Simulation summary

compound, system, theory, avg. d(La–O_carboxyl) [Å], average bond distance between La and the amine N of the ligand [Å], average lanthanum–water bond length [Å], count of donated hydrogen bonds to outer-sphere water, number of H-bonds accepted from outer-shell waters
La(C2H4NO2)2(H2O)5⁺ (aq), "capped square antiprismatic, singlet, ligand bound by 2 amine N and 2 carboxyl O; ligand, in any protonation state: glycinate", B3LYP-D4/C-PCM with 12 explicit outer waters, 2.556, 2.760, 2.691, 9, 8